Calculated properties

monolayer SnSiSe2 in the SnS structure, Si and Se on top, Sn and Se at the bottom, nonpolar reference, fully relaxed by LDA (remark: not checked against measurements) → energy relative to the polar form 80.15 meV per 4-atom cell